{"formula": "silica (SiO2)", "sg": "No. 152", "case": "low-quartz structure, shear plane (0001), shear direction [-12-10], all other stresses zero", "xc": "RPBE", "remark": "the same calculation in r2SCAN missed its lab check; the structure may change to another form before the highest stress; the functionals may not fail in the same way; the indices depend on the axes' setting, which may be turned 180° about c from the usual one; in r2SCAN an instability sets in before the peak", "ideal shear strength (first maximum of the true stress) [GPa]": 15.2}
{"formula": "copper (Cu)", "sg": "No. 225", "case": "(111)[11-2] shear at a constant hydrostatic pressure of 4 GPa, other stress components relaxed, stress and strain relative to the hydrostatic state", "xc": "PBEsol", "remark": "not checked against measurements", "ideal shear strength (first maximum of the true stress) [GPa]": 2.65, "engineering shear strain γ_m corresponding to the stress maximum [%]": 14}
{"formula": "silicon (Si)", "sg": "No. 227", "case": "ordered substitutional alloy with Sb occupying 1/16 of the Si sites, neutral Si15Sb supercell, space group F-43m, (111)[11-2] shear, all other stress components relaxed", "xc": "r2SCAN", "remark": "not checked against measurements; another distortion may set in much earlier; earlier instabilities weren't tested", "ideal shear strength (first maximum of the true stress) [GPa]": 8.19, "engineering shear strain γ_m corresponding to the stress maximum [%]": 44.2, "relative change in ideal shear strength τ_max vs. the pure host [%]": -13.4}
{"formula": "nickel monosilicide (NiSi)", "sg": "No. 62", "case": "MnP-type, b < a < c, (010)[100] shear, all other stress components relaxed", "xc": "RPBE", "remark": "the same calculation in r2SCAN missed its lab check; not well converged with the k-mesh, so an early peak may not be real", "ideal shear strength (first maximum of the true stress) [GPa]": 13.5}
{"formula": "aluminum nitride (AlN)", "sg": "No. 186", "case": "wurtzite phase, under pure shear stress on the (0001) plane in the [1-100] direction", "xc": "HSE06 on r2SCAN geometries", "remark": "the same calculation in r2SCAN missed its lab check", "ideal shear strength (estimated at the r2SCAN peak strain) [GPa]": 21.5}
{"formula": "carbon (C)", "sg": "No. 227", "case": "shear plane (001), shear direction [100], remaining stresses zero", "xc": "r2SCAN", "remark": "this method missed its lab check; in r2SCAN an instability sets in before the peak", "ideal shear strength (first maximum of the true stress) [GPa]": 134.4, "theoretical strength as a fraction of the shear modulus (τ_th/μ)": 0.228}
{"formula": "germanium (Ge)", "sg": "No. 227", "case": "ordered substitutional alloy with Mg occupying 1/16 of the Ge sites, neutral Ge15Mg supercell, space group F-43m, (111)[11-2] shear, all other stress components relaxed", "xc": "r2SCAN", "remark": "not checked against measurements; earlier instabilities weren't tested", "ideal shear strength (first maximum of the true stress) [GPa]": 4.66, "engineering shear strain γ_m corresponding to the stress maximum [%]": 25.8, "relative change in ideal shear strength τ_max vs. the pure host [%]": -24.7}
{"formula": "zinc oxide (ZnO)", "sg": "No. 186", "case": "wurtzite phase, under pure shear stress on the (11-22) plane in the [-1-123] direction", "xc": "RPBE", "remark": "the same calculation in r2SCAN missed its lab check", "ideal shear strength (first maximum of the true stress) [GPa]": 7.84}
{"formula": "titanium nitride (TiN)", "sg": "No. 225", "case": "(110)[1-10] shear at a constant hydrostatic pressure of 4 GPa, other stress components relaxed, stress and strain relative to the hydrostatic state", "xc": "PBEsol", "remark": "not checked against measurements; in r2SCAN an instability sets in before the peak", "ideal shear strength (first maximum of the true stress) [GPa]": 34.9, "engineering shear strain γ_m corresponding to the stress maximum [%]": 21}
{"formula": "Ga2O3", "sg": "C2/m", "case": "β-gallia-type structure, axes b < c < a, β = 104°, in shear on (001) along [010], other stresses relaxed", "xc": "PBEsol", "remark": "the same calculation in r2SCAN missed its lab check", "ideal shear strength (first maximum of the true stress) [GPa]": 3.79}
{"formula": "gallium nitride (GaN)", "sg": "No. 186", "case": "wurtzite-type, shear along [1-100] on (0001) superimposed on a constant 8 GPa hydrostatic pressure, other stresses relaxed, stress and strain excluding the hydrostatic preload", "xc": "r2SCAN", "remark": "not checked against measurements", "ideal shear strength (first maximum of the true stress) [GPa]": 20.7, "engineering shear strain γ_m corresponding to the stress maximum [%]": 31.5}
{"formula": "indium phosphide (InP)", "sg": "No. 216", "case": "shear plane (001), shear direction [110], remaining stresses zero", "xc": "HSE06 on r2SCAN geometries", "remark": "the same calculation in r2SCAN missed its lab check", "ideal shear strength (estimated at the r2SCAN peak strain) [GPa]": 10.4}
{"formula": "gallium arsenide (GaAs)", "sg": "No. 216", "case": "ordered substitutional alloy with Sb occupying 1/8 of the As sites, neutral Ga8As7Sb supercell, space group F-43m, (111)[11-2] shear, all other stress components relaxed", "xc": "RPBE", "remark": "not checked against measurements; earlier instabilities weren't tested", "ideal shear strength (first maximum of the true stress) [GPa]": 4.80, "engineering shear strain γ_m corresponding to the stress maximum [%]": 29.8, "relative change in ideal shear strength τ_max vs. the pure host [%]": -9.4}
{"formula": "aluminum (Al)", "sg": "No. 225", "case": "(111)[11-2] shear at a constant hydrostatic pressure of 4 GPa, other stress components relaxed, stress and strain relative to the hydrostatic state", "xc": "r2SCAN", "remark": "not checked against measurements; in r2SCAN an instability sets in before the peak", "ideal shear strength (first maximum of the true stress) [GPa]": 4.70, "engineering shear strain γ_m corresponding to the stress maximum [%]": 17.5}
{"formula": "MoSi2", "sg": "I4/mmm", "case": "C11b structure, in shear on (013) along [100], other stresses relaxed", "xc": "r2SCAN", "remark": "this method missed its lab check", "ideal shear strength (first maximum of the true stress) [GPa]": 30.4, "theoretical strength as a fraction of the shear modulus (τ_th/μ)": 0.145}
{"formula": "silicon nitride (Si3N4)", "sg": "No. 176", "case": "β-Si3N4 prototype, sheared along [0001] on (01-10), all other stresses zero", "xc": "r2SCAN", "remark": "this method missed its lab check", "ideal shear strength (first maximum of the true stress) [GPa]": 21.7, "theoretical strength as a fraction of the shear modulus (τ_th/μ)": 0.197}
{"formula": "ruthenium (Ru)", "sg": "No. 194", "case": "shear plane (10-10), shear direction [-12-10], remaining stresses zero", "xc": "r2SCAN", "remark": "this method missed its lab check; in r2SCAN an instability sets in before the peak", "ideal shear strength (first maximum of the true stress) [GPa]": 23.8, "theoretical strength as a fraction of the shear modulus (τ_th/μ)": 0.118}
{"formula": "molybdenum (Mo)", "sg": "No. 229", "case": "(112)[-1-11] shear at a constant hydrostatic pressure of 8 GPa, other stress components relaxed, stress and strain relative to the hydrostatic state", "xc": "RPBE", "remark": "not checked against measurements", "ideal shear strength (first maximum of the true stress) [GPa]": 16.1, "engineering shear strain γ_m corresponding to the stress maximum [%]": 17.5}